DFT results

c-In₂O₃, defect pair of an In-site vacancy and substitutional Zn on the In site, S = 1/2 center of charge -1 and roughly C1 symmetry, on one In site coordinated by 6 O at 2.18 Å on average and another by 6 O at 2.19 Å on average
functional: DD-PBE0 on HSE06 geometries
total spin population on the In atoms: 0.00 electrons
total spin population on the O atoms: 1.00 electrons
total spin population on the Zn atoms: 0.00 electrons